With HSE06, on the structure from r2SCAN+rVV10, we obtain for RhPS (space group Pbca) an electronic permittivity in HSE06 of 13.72. With HSE06, on the structure from r2SCAN, we obtain for TaRhSmNaO₆ (space group P2₁/m) an electronic permittivity in HSE06 of 5.23. With HSE06, on the structure from r2SCAN+rVV10, we obtain for BaBeC₂N₄ (space group Pnma) an electronic permittivity in HSE06 of 3.32. Calculations on TiVO3 (space group R3c) with HSE06, on the structure from r2SCAN+U yield an electronic permittivity in HSE06 of 9.46. Calculations on Fe₂BiGdO₆ (space group P2₁/m) with HSE06, on the structure from r2SCAN yield an electronic permittivity in HSE06 of 5.96. With HSE06, on the structure from r2SCAN+rVV10, we obtain for zinc blende InSb (space group F-43m) an electronic permittivity in HSE06 of 14.16. Measurements on it find an electronic permittivity of 15.68 (cubic). With HSE06, on the structure from r2SCAN+rVV10, we obtain for HfPb₄S₆ (space group R-3c) an electronic permittivity in HSE06 of 10.32. Calculations on TiMnO₄ (space group Cmmm) with HSE06, on the structure from r2SCAN+U yield an electronic permittivity in HSE06 of 7.18. Calculations on KGeNbO₅ (space group P-1) with HSE06, on the structure from r2SCAN+rVV10 yield an electronic permittivity in HSE06 of 3.80. Calculations on TiCdO₃ (space group Pnma) with HSE06, on the structure from r2SCANh yield an electronic permittivity in HSE06 of 5.69. With HSE06, on the structure from r2SCAN, we obtain for WYLa₂O₃N₃ (space group P2₁) an electronic permittivity in HSE06 of 5.77. With HSE06, on the structure from r2SCAN+rVV10, we obtain for HfPbS₃ (space group Pnma) an electronic permittivity in HSE06 of 9.32. Calculations on GaI (space group Cmcm) with HSE06, on the structure from rev-vdW-DF2 yield an electronic permittivity in HSE06 of 8.47. Calculations on rhombohedral FeBiO₃ (space group R3c) with HSE06, on the structure from r2SCAN+U yield an electronic permittivity in HSE06 of 6.31. With HSE06, on the structure from r2SCAN, we obtain for NaGa₃N₆ (space group Pmn2₁) an electronic permittivity in HSE06 of 4.09. With HSE06, on the structure from r2SCAN, we obtain for AlSnF5 (space group P21/c) an electronic permittivity in HSE06 of 2.44.